Simulation summary

PBEsol gives a two-dimensional crystal of ordered W0.5Mo0.5Te2 (-1% in-plane biaxial strain) a calculated smallest direct gap of 1.217 eV.
LDA gives a two-dimensional crystal of BiSbSe2Te a calculated smallest direct gap of 1.120 eV.